HSE06 run on orthorhombic HCdOF(100) surface in Pmn21, 12.1 Å film finished: conduction band minimum below the vacuum level = 3.5 eV
SevenNet-0 (machine-learned potential) run on MnFe5Ge3 in P-31m, Ti substituting for Mn (8-fold site), 1 in 4 finished: substitution energy E_sub = -1.1 eV
PBEsol run on rhombohedral Ca2AsI(11-20) surface in R-3m, 4.3 Å film finished: ionization energy = 4.0 eV
PBEsol run on Ni2Sn3, thin (0001)-oriented layer, about 11 Å thick, with Pd for the outermost Ni finished: average nearest-neighbor distance ⟨d_NN⟩ = 2.537 Å, geometric thickness (center to center of the outermost atoms) = 10.62 Å, first-neighbor distance from a substitutional site to the film's host atoms = 2.532 Å
GAM run on rhombohedral Cd5Sn3Se8 in R-3m, Sn_Cd× (site 2 of 3), 32-atom cell finished: density of electronic states g(E) within roughly 0.4 eV on either side of the Fermi level = 0.150 states/eV per atom
PBEsol+DMFT run on L21 ScCo2Sn finished: maximum long-time d-shell magnetic moment in the paramagnetic phase = 0.467 Bohr magnetons, largest instantaneous d-shell magnetic moment = 1.421 Bohr magnetons
r2SCAN+SOC run on rhombohedral Hf2WTiC4 in R3m (remark: doubtful: it includes the strain energy of another functional's geometry) finished: formation enthalpy = -0.8 eV per atom
PBEsol run on tetragonal Cu8Ni4In3Sn in I4mm finished: density of electronic states g(E) within roughly 0.4 eV on either side of the Fermi level = 0.436 states/eV per atom, highest phonon frequency at q = 0 for the cell used in the calculation = 239.5 cm-1, Cu2NiSn–Cu2NiIn mixing energy (P4/nmm endmembers as reference) = -0.441 meV atom⁻¹